Relaxed structures from a DFT study of Ni substituting for Cu at the coincidence interface of Al-terminated θ-CuAl2(001) with Ta-terminated WC-type TaN(0001)

They can include metastable forms and reference structures, such as a clean host or a free molecule. Learned potentials proposed many of the starting structures, and made any amorphous part.

A periodic cell (Al62Cu30N45NiTa60), relaxed in r2SCAN with the first 48 atoms held:
198
Lattice="6.0007 6.0007 0 -12.0015 6.0007 0 -0.9272 -0.064 23.9931" pbc="T T T"
Cu -1.676 2.666 0.045
Cu 0.016 4.354 0.049
Al -8.408 5.082 0.227
Al -3.831 6.52 0.214
Al -1 6.489 0.239
Al 1.745 6.916 0.224
Al -7.107 9.763 0.186
Al -3.812 3.678 0.258
Al -6.543 7.135 0.324
Al -4.467 9.224 0.326
Al 0.644 2.031 0.43
Al 2.367 4.183 0.426
Al 4.484 6.301 0.42
Al -0.233 8.9 1.346
N -9.531 5.256 20.32
N -7.523 7.259 20.347
N -5.535 9.249 20.348
N -1.137 2.862 20.418
N -3.934 3.651 20.368
N -6.737 4.447 20.389
N 0.883 4.844 20.41
N -1.928 5.659 20.368
N -12.331 6.046 20.366
N -4.745 6.469 20.356
N 2.879 6.842 20.411
N 0.071 7.654 20.395
N -10.321 8.055 20.365
N -2.721 8.462 20.39
N -8.333 10.058 20.376
Ta -4.314 2.047 21.843
Ta -5.137 4.861 21.806
Ta -7.973 5.676 21.791
Ta -0.339 6.023 21.839
Ta -10.721 6.429 21.774
Ta -3.154 6.846 21.805
Ta -8.712 8.436 21.81
Ta -3.969 9.682 21.793
Ta -6.727 10.421 21.815
Ta -1.525 1.22 21.89
Ta 0.488 3.234 21.888
Ta -2.366 4.076 21.852
Ta 2.478 5.23 21.939
Ta -5.948 7.657 21.87
Ta -1.124 8.832 21.93
Cu -6.841 4.748 23.86
Cu -3.059 8.53 23.858
Cu -11.805 5.641 23.961
Cu -9.945 7.494 23.956
Cu -5.785 10.898 1.935
Cu -2.855 2.038 1.963
Cu 0.615 5.524 2.016
Cu -8.227 8.471 1.95
Cu -5.359 5.36 2.059
Cu -2.592 8.118 2.101
Al -1.343 4.012 2.433
Al -9.686 6.378 2.525
Al -0.576 1.223 2.98
Al 1.464 3.261 3.048
Al -4.575 3.235 3.347
Al -7.705 4.441 3.265
Al -3.281 6.083 3.31
Al -6.439 7.317 3.277
Al -4.489 9.259 3.292
Al -7.697 10.404 3.288
Al 2.479 6.227 3.402
Al -0.503 7.293 3.424
Cu -2.444 2.361 4.313
Cu -8.576 8.169 4.28
Cu -5.486 11.347 4.262
Cu 0.408 5.211 4.425
Cu -5.538 5.305 4.434
Cu -2.516 8.279 4.505
Al -3.42 4.377 5.45
Al -6.56 9.292 5.407
Al 4.443 6.33 5.539
Al -10.615 7.353 5.465
Al -6.477 3.255 5.59
Al 2.503 4.307 5.568
Al -7.625 6.143 5.636
Al 1.412 7.314 5.628
Al -4.59 7.41 5.569
Al -3.547 10.263 5.739
Al -0.452 3.289 5.767
Al -1.557 6.25 5.751
Cu -2.549 2.395 6.712
Cu -8.568 8.239 6.678
Cu -5.577 11.395 6.671
Cu -5.356 5.319 6.801
Cu 0.526 5.308 6.909
Cu -2.448 8.305 6.988
Cu -5.267 9.015 7.444
Al -7.601 10.253 7.88
Al -5.022 2.721 7.988
Al 1.501 3.294 7.996
Al -7.358 4.36 7.98
Al -2.942 4.66 8.043
Al -9.506 6.237 7.958
Al 2.583 6.245 7.953
Al -0.557 1.324 8.115
Al -6.704 7.099 8.155
Al -0.945 6.628 8.419
Al -3.96 7.159 8.49
Ni -0.708 3.914 8.658
Cu -3.48 9.716 8.926
Cu -2.713 2.354 9.016
Cu -5.514 11.094 8.995
Cu -5.231 5.008 9.145
Cu -8.624 8.291 9.112
Al 0.758 4.789 10.717
Al 1.648 2.043 10.817
Al -1.169 2.857 10.832
Al -3.944 3.605 10.824
Al 3.67 4.059 10.787
Al -6.887 4.409 10.82
Al -9.594 5.298 10.839
Al -1.898 5.584 10.788
Al 2.78 6.851 10.823
Al -0.005 7.636 10.828
Al -5.482 9.275 10.775
Al -0.383 0.124 10.918
Al -4.747 6.508 10.935
Al -7.476 7.191 10.87
Al -2.722 8.369 10.86
Ta -1.547 1.245 13.125
Ta -4.354 2.04 13.112
Ta 0.473 3.234 13.097
Ta -2.336 4.046 13.108
Ta -5.137 4.837 13.138
Ta 2.462 5.236 13.084
Ta -7.929 5.641 13.1
Ta -0.329 6.029 13.12
Ta -10.722 6.441 13.123
Ta -3.121 6.831 13.133
Ta -5.931 7.659 13.109
Ta -8.728 8.446 13.138
Ta -1.132 8.835 13.119
Ta -3.925 9.64 13.139
Ta -6.73 10.441 13.114
N -1.142 2.852 14.583
N -3.945 3.648 14.585
N -6.743 4.45 14.588
N 0.866 4.845 14.576
N -9.537 5.254 14.584
N -1.931 5.65 14.593
N -12.343 6.055 14.582
N -4.74 6.453 14.588
N 2.853 6.847 14.581
N -7.535 7.254 14.582
N 0.056 7.647 14.591
N -10.339 8.058 14.586
N -2.733 8.448 14.591
N -5.539 9.259 14.587
N -8.346 10.06 14.58
Ta -1.537 1.249 16.03
Ta -4.335 2.045 16.03
Ta 0.465 3.249 16.027
Ta -2.333 4.045 16.028
Ta -5.133 4.846 16.027
Ta 2.465 5.249 16.027
Ta -7.932 5.649 16.019
Ta -0.331 6.045 16.032
Ta -10.737 6.452 16.02
Ta -3.131 6.846 16.029
Ta -5.932 7.649 16.022
Ta -8.734 8.452 16.022
Ta -1.131 8.845 16.032
Ta -3.932 9.649 16.022
Ta -6.737 10.453 16.021
N -1.135 2.851 17.491
N -3.934 3.647 17.485
N -6.734 4.447 17.48
N 0.867 4.85 17.492
N -9.535 5.253 17.466
N -1.931 5.649 17.485
N -12.342 6.056 17.476
N -4.735 6.452 17.477
N 2.865 6.85 17.492
N -7.534 7.253 17.47
N 0.067 7.649 17.49
N -10.339 8.059 17.475
N -2.729 8.451 17.481
N -5.536 9.253 17.47
N -8.339 10.058 17.478
Ta -4.331 2.045 18.946
Ta -2.329 4.048 18.942
Ta -5.131 4.848 18.93
Ta -7.928 5.648 18.915
Ta -0.326 6.049 18.946
Ta -10.733 6.453 18.912
Ta -3.128 6.851 18.93
Ta -5.93 7.651 18.923
Ta -8.731 8.453 18.923
Ta -3.927 9.649 18.916
Ta -6.733 10.452 18.924
Ta -1.532 1.252 18.953
Ta 0.468 3.251 18.952
Ta 2.47 5.25 18.955
Ta -1.128 8.849 18.953

A periodic cell (Al62Cu30N45NiTa60), relaxed in r2SCAN with the first 48 atoms held:
198
Lattice="6.0007 6.0007 0 -12.0015 6.0007 0 -0.9272 -0.064 23.9931" pbc="T T T"
Cu -1.676 2.666 0.045
Cu 0.016 4.354 0.049
Al -8.408 5.082 0.227
Al -3.831 6.52 0.214
Al -1 6.489 0.239
Al 1.745 6.916 0.224
Al -7.107 9.763 0.186
Al -3.812 3.678 0.258
Al -6.543 7.135 0.324
Al -4.467 9.224 0.326
Al 0.644 2.031 0.43
Al 2.367 4.183 0.426
Al 4.484 6.301 0.42
Al -0.233 8.9 1.346
N -9.531 5.256 20.32
N -7.523 7.259 20.347
N -5.535 9.249 20.348
N -1.137 2.862 20.418
N -3.934 3.651 20.368
N -6.737 4.447 20.389
N 0.883 4.844 20.41
N -1.928 5.659 20.368
N -12.331 6.046 20.366
N -4.745 6.469 20.356
N 2.879 6.842 20.411
N 0.071 7.654 20.395
N -10.321 8.055 20.365
N -2.721 8.462 20.39
N -8.333 10.058 20.376
Ta -4.314 2.047 21.843
Ta -5.137 4.861 21.806
Ta -7.973 5.676 21.791
Ta -0.339 6.023 21.839
Ta -10.721 6.429 21.774
Ta -3.154 6.846 21.805
Ta -8.712 8.436 21.81
Ta -3.969 9.682 21.793
Ta -6.727 10.421 21.815
Ta -1.525 1.22 21.89
Ta 0.488 3.234 21.888
Ta -2.366 4.076 21.852
Ta 2.478 5.23 21.939
Ta -5.948 7.657 21.87
Ta -1.124 8.832 21.93
Cu -6.841 4.748 23.86
Cu -3.059 8.53 23.858
Cu -11.805 5.641 23.961
Cu -9.945 7.494 23.956
Cu -5.771 10.887 1.936
Cu -2.849 2.029 1.961
Cu 0.627 5.514 2.013
Cu -8.214 8.459 1.951
Cu -5.336 5.341 2.059
Cu -2.58 8.089 2.099
Al -1.32 3.991 2.448
Al -9.669 6.367 2.528
Al -0.558 1.209 2.987
Al 1.482 3.244 3.063
Al -4.568 3.22 3.346
Al -7.696 4.424 3.266
Al -3.271 6.065 3.323
Al -6.421 7.301 3.275
Al -4.474 9.237 3.29
Al -7.68 10.39 3.288
Al 2.495 6.211 3.395
Al -0.493 7.28 3.421
Cu -2.446 2.333 4.31
Cu -8.545 8.161 4.284
Cu -5.465 11.325 4.261
Cu 0.433 5.211 4.418
Cu -5.527 5.289 4.436
Cu -2.504 8.257 4.505
Al -6.539 9.279 5.411
Al -3.41 4.348 5.454
Al 4.466 6.302 5.533
Al -10.562 7.311 5.46
Al -6.459 3.231 5.588
Al -0.414 3.227 5.633
Al 2.537 4.296 5.571
Al -7.608 6.126 5.639
Al 1.433 7.293 5.633
Al -4.575 7.39 5.579
Al -1.545 6.221 5.746
Al -3.522 10.242 5.744
Cu -2.499 2.373 6.706
Cu -8.515 8.22 6.685
Cu -5.55 11.357 6.664
Cu -5.344 5.29 6.803
Cu 0.534 5.255 6.899
Cu -2.429 8.285 6.982
Cu -5.252 9.001 7.451
Al 1.516 3.182 7.901
Al -5.02 2.707 7.994
Al -7.361 4.357 7.963
Al -2.993 4.655 8.049
Al -9.559 6.236 8.013
Al 2.575 6.211 7.958
Al -7.52 10.253 7.95
Al -0.568 1.175 8.14
Al -6.698 7.083 8.162
Al -0.959 6.635 8.406
Al -3.948 7.156 8.495
Cu -0.708 3.864 8.588
Cu -3.467 9.703 8.911
Cu -2.699 2.337 9.005
Ni -5.489 11.104 9.021
Cu -8.616 8.303 9.115
Cu -5.249 5.011 9.154
Al -5.502 9.3 10.735
Al 1.645 2.046 10.806
Al -1.182 2.853 10.848
Al -3.937 3.605 10.809
Al 3.673 4.064 10.792
Al -6.916 4.406 10.809
Al 0.775 4.815 10.768
Al -9.636 5.291 10.822
Al -1.932 5.636 10.815
Al 2.783 6.849 10.821
Al -0.004 7.641 10.818
Al -0.368 0.103 10.9
Al -4.759 6.525 10.933
Al -7.489 7.182 10.867
Al -2.743 8.383 10.87
Ta -1.546 1.246 13.123
Ta -4.353 2.042 13.107
Ta 0.471 3.238 13.1
Ta -2.337 4.05 13.106
Ta -5.141 4.839 13.129
Ta 2.463 5.24 13.092
Ta -7.937 5.642 13.094
Ta -0.331 6.035 13.128
Ta -10.724 6.446 13.125
Ta -3.128 6.835 13.138
Ta -5.938 7.665 13.102
Ta -8.732 8.45 13.136
Ta -1.135 8.835 13.117
Ta -3.931 9.641 13.138
Ta -6.733 10.442 13.119
N -1.143 2.854 14.584
N -3.947 3.651 14.582
N -6.745 4.451 14.583
N 0.865 4.847 14.579
N -9.54 5.255 14.582
N -1.934 5.652 14.594
N -12.345 6.057 14.582
N -4.745 6.454 14.586
N 2.853 6.85 14.582
N -7.538 7.255 14.579
N 0.055 7.649 14.591
N -10.341 8.063 14.587
N -2.735 8.45 14.591
N -5.542 9.261 14.587
N -8.348 10.06 14.583
Ta -1.538 1.251 16.03
Ta -4.336 2.047 16.029
Ta 0.464 3.251 16.029
Ta -2.335 4.047 16.028
Ta -5.135 4.847 16.024
Ta 2.464 5.251 16.029
Ta -7.934 5.65 16.016
Ta -0.333 6.047 16.033
Ta -10.738 6.454 16.02
Ta -3.133 6.847 16.03
Ta -5.935 7.65 16.02
Ta -8.736 8.453 16.022
Ta -1.133 8.847 16.031
Ta -3.934 9.65 16.02
Ta -6.738 10.455 16.021
N -1.136 2.853 17.491
N -3.935 3.649 17.484
N -6.735 4.448 17.478
N 0.866 4.851 17.493
N -9.536 5.253 17.465
N -1.933 5.65 17.486
N -12.342 6.057 17.476
N -4.737 6.453 17.476
N 2.864 6.852 17.492
N -7.535 7.254 17.468
N 0.066 7.651 17.49
N -10.34 8.059 17.476
N -2.731 8.452 17.48
N -5.537 9.254 17.47
N -8.34 10.059 17.479
Ta -4.331 2.046 18.946
Ta -2.33 4.049 18.941
Ta -5.132 4.848 18.929
Ta -7.929 5.648 18.914
Ta -0.327 6.05 18.946
Ta -10.734 6.454 18.912
Ta -3.129 6.851 18.93
Ta -5.931 7.651 18.922
Ta -8.731 8.454 18.923
Ta -3.928 9.65 18.915
Ta -6.733 10.452 18.924
Ta -1.532 1.252 18.954
Ta 0.468 3.251 18.953
Ta 2.47 5.251 18.956
Ta -1.129 8.849 18.952

A periodic cell (Al62Cu30N45NiTa60), relaxed in r2SCAN with the first 48 atoms held:
198
Lattice="6.0007 6.0007 0 -12.0015 6.0007 0 -0.9272 -0.064 23.9931" pbc="T T T"
Cu -1.676 2.666 0.045
Cu 0.016 4.354 0.049
Al -8.408 5.082 0.227
Al -3.831 6.52 0.214
Al -1 6.489 0.239
Al 1.745 6.916 0.224
Al -7.107 9.763 0.186
Al -3.812 3.678 0.258
Al -6.543 7.135 0.324
Al -4.467 9.224 0.326
Al 0.644 2.031 0.43
Al 2.367 4.183 0.426
Al 4.484 6.301 0.42
Al -0.233 8.9 1.346
N -9.531 5.256 20.32
N -7.523 7.259 20.347
N -5.535 9.249 20.348
N -1.137 2.862 20.418
N -3.934 3.651 20.368
N -6.737 4.447 20.389
N 0.883 4.844 20.41
N -1.928 5.659 20.368
N -12.331 6.046 20.366
N -4.745 6.469 20.356
N 2.879 6.842 20.411
N 0.071 7.654 20.395
N -10.321 8.055 20.365
N -2.721 8.462 20.39
N -8.333 10.058 20.376
Ta -4.314 2.047 21.843
Ta -5.137 4.861 21.806
Ta -7.973 5.676 21.791
Ta -0.339 6.023 21.839
Ta -10.721 6.429 21.774
Ta -3.154 6.846 21.805
Ta -8.712 8.436 21.81
Ta -3.969 9.682 21.793
Ta -6.727 10.421 21.815
Ta -1.525 1.22 21.89
Ta 0.488 3.234 21.888
Ta -2.366 4.076 21.852
Ta 2.478 5.23 21.939
Ta -5.948 7.657 21.87
Ta -1.124 8.832 21.93
Cu -6.841 4.748 23.86
Cu -3.059 8.53 23.858
Cu -11.805 5.641 23.961
Cu -9.945 7.494 23.956
Cu -8.21 8.47 1.942
Cu -5.763 10.896 1.937
Cu -2.853 2.055 1.968
Cu 0.643 5.522 1.997
Cu -5.323 5.369 2.06
Cu -2.576 8.087 2.101
Al -1.313 4.009 2.452
Al -9.659 6.379 2.525
Al -0.562 1.234 2.993
Al 1.488 3.251 3.049
Al -7.658 4.46 3.24
Al -3.245 6.061 3.345
Al -6.386 7.35 3.258
Al -4.438 9.278 3.298
Al -7.685 10.418 3.273
Al -4.566 3.267 3.357
Al 2.49 6.24 3.399
Al -0.468 7.298 3.409
Cu -2.47 2.348 4.327
Cu -8.526 8.187 4.267
Cu -5.459 11.35 4.258
Cu 0.443 5.223 4.391
Cu -5.496 5.356 4.455
Cu -2.475 8.297 4.498
Al -10.543 7.333 5.427
Al -6.521 9.305 5.389
Al -6.425 3.32 5.543
Al -3.443 4.366 5.53
Al 4.453 6.316 5.533
Al -0.424 3.223 5.571
Al 2.532 4.286 5.553
Al -7.56 6.186 5.621
Al -4.533 7.425 5.604
Al -1.532 6.212 5.679
Al 1.41 7.334 5.651
Al -3.506 10.283 5.758
Cu -2.485 2.389 6.722
Cu -8.5 8.24 6.674
Cu -5.555 11.411 6.666
Cu 0.539 5.215 6.847
Cu -5.286 5.369 6.926
Cu -2.354 8.318 6.929
Cu -5.272 9.03 7.441
Al 1.441 3.104 7.854
Al -7.344 4.538 7.906
Al -7.62 10.296 7.866
Al -5.181 2.802 7.984
Al 2.478 6.232 7.998
Al -9.514 6.286 7.976
Al -0.687 1.182 8.171
Al -3.192 4.679 8.238
Al -6.667 7.133 8.218
Al -0.963 6.406 8.349
Cu -0.824 3.79 8.467
Al -3.838 7.248 8.519
Cu -3.459 9.779 8.878
Cu -2.878 2.373 9.015
Cu -5.509 11.059 8.996
Cu -8.64 8.354 9.109
Ni -1.276 8.573 9.177
Al 1.63 2.048 10.796
Al -1.218 2.849 10.822
Al -3.96 3.632 10.846
Al 3.645 4.081 10.795
Al -6.818 4.388 10.758
Al 0.735 4.826 10.776
Al -1.995 5.654 10.837
Al -4.783 6.39 10.83
Al 2.767 6.836 10.833
Al -7.486 7.148 10.84
Al -5.522 9.251 10.777
Al -0.381 0.119 10.918
Al -9.622 5.286 10.853
Al 0.029 7.597 10.855
Al -2.841 8.388 10.933
Ta -1.553 1.238 13.129
Ta -4.356 2.035 13.119
Ta 0.464 3.234 13.095
Ta -2.334 4.033 13.12
Ta -5.149 4.824 13.102
Ta 2.453 5.231 13.101
Ta -7.945 5.623 13.09
Ta -0.347 6.03 13.133
Ta -10.734 6.441 13.124
Ta -3.147 6.819 13.139
Ta -5.938 7.643 13.098
Ta -8.732 8.435 13.125
Ta -1.148 8.829 13.15
Ta -3.945 9.638 13.14
Ta -6.737 10.436 13.114
N -1.145 2.846 14.588
N -3.952 3.646 14.584
N -6.75 4.445 14.584
N 0.859 4.841 14.582
N -9.545 5.25 14.583
N -1.943 5.646 14.599
N -12.349 6.05 14.585
N -4.756 6.442 14.585
N 2.849 6.843 14.589
N -7.542 7.245 14.572
N 0.049 7.641 14.598
N -10.345 8.057 14.582
N -2.747 8.442 14.596
N -5.553 9.251 14.586
N -8.352 10.051 14.578
Ta -1.541 1.245 16.033
Ta -4.34 2.041 16.033
Ta 0.461 3.245 16.029
Ta -2.34 4.042 16.032
Ta -5.141 4.841 16.023
Ta 2.46 5.245 16.031
Ta -7.939 5.645 16.015
Ta -0.337 6.041 16.037
Ta -10.742 6.449 16.02
Ta -3.14 6.841 16.031
Ta -5.941 7.643 16.017
Ta -8.74 8.447 16.018
Ta -1.138 8.841 16.034
Ta -3.94 9.644 16.022
Ta -6.742 10.448 16.021
N -1.139 2.849 17.492
N -3.939 3.645 17.485
N -6.739 4.445 17.479
N 0.864 4.847 17.494
N -9.539 5.25 17.465
N -1.937 5.646 17.488
N -12.345 6.053 17.476
N -4.741 6.448 17.476
N 2.862 6.848 17.494
N -7.538 7.25 17.467
N 0.063 7.647 17.493
N -10.342 8.056 17.475
N -2.735 8.448 17.482
N -5.541 9.249 17.47
N -8.343 10.054 17.479
Ta -4.333 2.044 18.947
Ta -2.332 4.047 18.942
Ta -5.134 4.846 18.929
Ta -7.931 5.646 18.913
Ta -0.329 6.048 18.948
Ta -10.735 6.452 18.912
Ta -3.131 6.849 18.93
Ta -5.932 7.649 18.922
Ta -8.733 8.451 18.922
Ta -3.93 9.648 18.916
Ta -6.735 10.45 18.924
Ta -1.533 1.25 18.955
Ta 0.467 3.249 18.953
Ta 2.468 5.249 18.957
Ta -1.131 8.848 18.953

A slab (Al62Cu30N45NiTa60), relaxed in r2SCAN with the first 48 atoms held:
198
Lattice="6.0007 6.0007 0 -12.0015 6.0007 0 0 0 35.52" pbc="T T F"
N 1.68 2.054 13.746
N -9.531 5.256 13.701
N -1.928 5.659 13.749
N 5.671 6.046 13.747
N -4.745 6.469 13.737
N -7.523 7.259 13.728
N -5.535 9.249 13.729
N -1.137 2.862 13.8
N -3.934 3.651 13.75
N 3.668 4.057 13.757
N -6.737 4.447 13.77
N 0.883 4.844 13.791
N 2.879 6.842 13.792
N 0.071 7.654 13.776
N -2.721 8.462 13.771
Ta -2.366 4.076 15.233
Ta -5.137 4.861 15.187
Ta -7.973 5.676 15.172
Ta -0.339 6.023 15.22
Ta -10.721 6.429 15.155
Ta -3.154 6.846 15.186
Ta 1.687 8.048 15.224
Ta -8.712 8.436 15.191
Ta -3.969 9.682 15.174
Ta -6.727 10.421 15.196
Ta -1.525 1.22 15.271
Ta 0.488 3.234 15.269
Ta 2.478 5.23 15.32
Ta -5.948 7.657 15.251
Ta -1.124 8.832 15.311
Cu -6.841 4.748 17.242
Cu -3.059 8.53 17.239
Cu -9.945 7.494 17.337
Cu -5.804 11.642 17.342
Cu -2.603 2.602 17.419
Cu -0.912 4.29 17.423
Al -4.739 3.614 17.632
Al -9.335 5.018 17.601
Al -1.927 6.425 17.613
Al -4.758 6.456 17.589
Al 0.818 6.852 17.598
Al -8.035 9.699 17.561
Al -7.471 7.071 17.698
Al -5.394 9.16 17.7
Al -0.283 1.967 17.804
Al 1.44 4.119 17.8
Al 3.557 6.237 17.795
Al -1.16 8.836 18.72
Ta -1.534 1.257 6.513
Ta 0.467 3.257 6.513
Ta -2.331 4.054 6.514
Ta -5.13 4.853 6.507
Ta 2.467 5.257 6.514
Ta -7.932 5.655 6.5
Ta -0.331 6.055 6.515
Ta -10.735 6.458 6.503
Ta -3.13 6.854 6.507
Ta -5.932 7.655 6.5
Ta 1.669 8.055 6.515
Ta -8.734 8.458 6.504
Ta -1.129 8.854 6.508
Ta -3.931 9.655 6.5
Ta -6.734 10.458 6.504
N 1.665 2.059 7.98
N -1.133 2.856 7.989
N -3.932 3.654 7.987
N 3.665 4.059 7.981
N -6.732 4.454 7.979
N 0.868 4.856 7.99
N -9.534 5.257 7.973
N -1.931 5.655 7.987
N 5.665 6.059 7.98
N -4.732 6.455 7.978
N 2.868 6.856 7.99
N -7.534 7.258 7.973
N 0.069 7.655 7.988
N -2.731 8.455 7.979
N -5.534 9.258 7.973
Ta -1.528 1.251 9.416
Ta 0.472 3.252 9.415
Ta -2.326 4.05 9.414
Ta -5.126 4.849 9.405
Ta 2.473 5.251 9.417
Ta -7.927 5.65 9.396
Ta -0.326 6.05 9.416
Ta -10.729 6.452 9.399
Ta -3.126 6.85 9.405
Ta -5.927 7.651 9.397
Ta 1.674 8.05 9.416
Ta -8.729 8.452 9.401
Ta -1.125 8.849 9.409
Ta -3.926 9.65 9.396
Ta -6.729 10.452 9.401
N -9.531 5.253 10.846
N 1.668 2.058 10.859
N -1.13 2.853 10.879
N -3.93 3.651 10.87
N 3.667 4.057 10.863
N -6.73 4.449 10.861
N 0.871 4.853 10.88
N -1.928 5.653 10.87
N 5.666 6.056 10.86
N -4.731 6.454 10.858
N 2.871 6.853 10.88
N -7.53 7.255 10.851
N 0.071 7.653 10.875
N -2.726 8.454 10.861
N -5.531 9.254 10.851
Ta -1.529 1.252 12.337
Ta 0.471 3.251 12.336
Ta -2.327 4.05 12.325
Ta -5.129 4.849 12.31
Ta 2.473 5.251 12.34
Ta -7.926 5.649 12.295
Ta -0.324 6.051 12.329
Ta -10.73 6.453 12.293
Ta -3.126 6.852 12.31
Ta -5.928 7.652 12.303
Ta 1.673 8.048 12.329
Ta -8.728 8.453 12.305
Ta -1.126 8.85 12.333
Ta -3.925 9.65 12.295
Ta -6.73 10.452 12.306
Cu -3.777 1.98 19.342
Cu -9.139 8.39 19.319
Cu -6.727 10.838 19.303
Cu -0.329 5.449 19.364
Cu -6.331 5.247 19.459
Cu -3.547 7.988 19.46
Al -2.278 3.94 19.873
Al -10.616 6.29 19.888
Al -1.5 1.146 20.367
Al 0.536 3.172 20.396
Al -5.461 9.147 20.635
Al -2.674 10.32 20.628
Al -5.529 3.132 20.727
Al 3.393 4.289 20.686
Al -4.259 5.953 20.685
Al 1.545 6.116 20.713
Al -7.39 7.189 20.668
Al -1.462 7.211 20.768
Cu -9.508 8.08 21.638
Cu -6.419 11.22 21.63
Cu -3.454 2.194 21.707
Cu -0.532 5.129 21.738
Cu -6.511 5.158 21.844
Cu -3.506 8.161 21.858
Al 0.439 1.254 22.764
Al -7.445 9.146 22.842
Al -1.452 3.149 22.905
Al -4.39 4.234 22.864
Al 1.541 4.175 22.89
Al 3.478 6.148 22.867
Al -8.572 6.053 22.972
Al -2.535 6.112 22.995
Al -5.557 7.217 23.007
Al 0.449 7.172 22.976
Al -1.494 9.088 23.015
Al -4.5 10.146 23.073
Cu -6.534 11.248 24.049
Cu -3.541 2.23 24.093
Cu -9.474 8.154 24.058
Cu -6.374 5.052 24.236
Cu -0.458 5.174 24.233
Cu -3.572 8.15 24.353
Cu -5.977 8.959 24.908
Al -10.5 6.189 25.084
Al -1.489 1.215 25.223
Al 0.548 3.047 25.168
Al 3.623 4.064 25.306
Al 1.702 5.992 25.286
Al -7.578 7.023 25.322
Al -2.515 10.235 25.322
Cu -1.955 3.675 25.479
Al -0.059 8.359 25.489
Al -4.262 4.369 25.562
Al -2.204 6.514 25.602
Al -4.94 6.981 26.183
Ni -3.669 2.034 26.467
Cu -6.434 5.022 26.624
Cu -6.28 11.176 26.556
Cu -9.402 7.929 26.728
Cu -4.359 9.341 26.791
Al -0.452 4.923 26.947
Al -6.866 8.945 27.369
Al 0.198 1.647 27.492
Al 1.987 4.094 27.512
Al 3.741 6.136 27.535
Al -10.097 5.613 27.678
Al -2.993 5.306 27.942
Al -2.043 2.886 27.98
Al -5.102 3.296 28.034
Al 1.244 6.626 28.018
Al -1.218 7.354 28.045
Al -2.107 9.863 28.028
Al -7.733 6.617 28.153
Al -3.806 7.782 28.618
Al -5.473 5.707 28.996
